Computed values

1. clean GaAs(001)-c(4×4)β surface, reaction Zn(CH3)2(g) → ZnCH3* + CH3* (dissociative adsorption) at the two atoms of one dimer (bare As and bare As), dimer at the centre of its block, simulation cell of 1.28 nm²: r2SCAN+rVV10 (remark: other bonds change too) zero-point energy correction to the activation energy from the adsorbed state -0.02 eV, ZPE(TS) − ZPE(separated reactants) 0.01 eV, zero-point correction to ΔE_rxn, from the separated reactants to the product 0.06 eV
2. TiAlN2 (I41/amd), Na on Al's site, an ordered alloy: PBEsol on r2SCAN geometries (remark: not checked against measurements) heat of solution of sodium (references: bulk Na and bulk Al) 1.80 eV
3. amorphous 10:1:1 indium-gallium-zinc oxide, O atom (bonded to 3 In; 3.16 Å from the defect) at interstitial H (charge -1; as H on metal; nearest metals In at 1.9 Å, In at 2.2 Å, In at 2.5 Å, In at 3.4 Å and In at 3.6 Å): LAK on r2SCAN geometries (remark: such values missed their lab check; a learned potential made the glass; usually not the lowest form at this charge; includes a lasting rearrangement of the glass) C_Q(¹⁷O) 4.07 MHz
4. bare Cu(111) versus β-Si3N4(0001) with 6.0 OH and 6.0 NH per nm², initial uptake of HfCl4 after the inhibitor acetylacetone (enol) (100 Pa; a full layer wherever it stays), precursor at 10 Pa: transition-state theory on rev-vdW-DF2//r2SCAN+rVV10 (no better than guessing on published processes) (remark: this method missed its lab check on sticking probabilities; first steps on ideal surfaces, not a film's selectivity; the limits are for a further step that takes 1 s or no time; the slab has a lower form; this approach missed its lab check on selectivity; uptake on Cu(111) may be too high; uptake on hydroxylated Si3N4 may be too low) lower limit of lg of the ratio of uptake rates, Cu(111) over hydroxylated Si3N4, at 150 °C -8.8, lower limit of lg of the ratio of uptake rates, Cu(111) over hydroxylated Si3N4, at 250 °C -1.8, lower limit of lg of the ratio of uptake rates, Cu(111) over hydroxylated Si3N4, at 350 °C -3.3, upper bound of log10 of the Cu(111)-to-hydroxylated-Si3N4 uptake-rate ratio at 150 °C 9.2, upper bound of log10 of the Cu(111)-to-hydroxylated-Si3N4 uptake-rate ratio at 250 °C 8.4, upper bound of log10 of the Cu(111)-to-hydroxylated-Si3N4 uptake-rate ratio at 350 °C 7.7
5. periodic bulk crystal of TiO2 (I41/amd), etch reaction TiO2(s) + 4 CH3OH(g) → Ti(OCH3)4(g) + 2 H2O(g): HSE06-D3(BJ)//r2SCAN+rVV10 (remark: only r2SCAN+rVV10 has a lab check's verdict) overall ΔE per removed atom 1.11 eV
6. commensurately strained In0.5Ga0.5P on (001) GaAs, Ga atom (bonded to 2 P at 2.39 Å and 2 As at 2.45 Å; 0.7 Å into the GaAs from the interface) in a stack: r2SCAN ΔSCF on HSE06 geometries (remark: atoms' shifts narrowly missed their lab check; one small model of the interface; the alloy is an ordered stand-in) E_B − ⟨E_B⟩ for Ga 2p (average taken inside the GaAs) 0.07 eV
7. HfO2 in the polar orthorhombic Pca2_1 structure with La replacing 6.25% and Al replacing 6.25% of the cations, charge-balanced by vacancies on 3.12% of the O sites, unstressed, disorder represented by a single Hf28La2Al2O62 quasirandom cell: r²SCAN (remark: not checked against measurements; the polar phase is strongly distorted) Hill bulk modulus, B_H 175 GPa, VRH shear modulus 80 GPa
8. AlCl3 on H-terminated Si(110), all top-layer Si dangling bonds capped by H, molecular adsorption, coverage 0.80 nm⁻²: rev-vdW-DF2//r2SCAN+rVV10 (remark: not checked against measurements) binding energy relative to ½ Al2Cl6 (negative = more stable than ½ Al2Cl6) 0.01 eV